First-principles data

| Formula | Space group | Functional | Result |
|---|---|---|---|
| RbInH₂ | Cmcm | r2SCAN | electric field gradient (EFG) V_zz at rubidium nuclei 2.41 ×10²¹ V/m²; η of the EFG at Rb 0.69; abs(C_Q) for Rb 7.77 MHz; highest Rb NQR frequency 4.18 MHz; electric field gradient (EFG) V_zz at indium nuclei 7.09 ×10²¹ V/m²; η of the EFG at In 0.06 |
| wurtzite-stannite Cu₂MnGeSe₄ | - | r2SCAN | abs(C_Q) for Mn 9.28 MHz; highest Mn NQR frequency 2.76 MHz; electric field gradient (EFG) V_zz at germanium nuclei 0.63 ×10²¹ V/m²; η of the EFG at Ge 0.16; abs(C_Q) for Ge 2.97 MHz; highest Ge NQR frequency 0.495 MHz |